{"compound": "Si(111) with singly terminated top-layer atoms (5.2 per nm² carrying F instead of H, any others keeping H)", "system": "recoil ejection of SiF from the surface, kick along the outward normal to the group SiF as a whole, which has 3 Si-Si bonds to the surface and whose Si lies 1.62 Å below the highest atom, 1.15 nm² cell at 0 K", "method": "r2SCAN meta-GGA", "remark": "this method missed its lab check on differences between elements' cohesive energies", "frozen-atom removal energy (to take neutral SiF far away with every atom frozen) [eV]": 6.17}
{"compound": "Cl-terminated Si0.5Ge0.5(100)-(2×1) (one Cl per dimer atom)", "system": "recoil ejection of Cl from the surface, kick 25° from the outward normal at a random open azimuth to the Cl atom, which has 1 Cl-Ge bond to the surface and is outermost, 1.22 nm² cell at 0 K", "method": "r2SCAN+rVV10 on r2SCAN geometries", "remark": "not checked against measurements", "frozen-atom removal energy (to take neutral Cl far away with every atom frozen) [eV]": 3.67}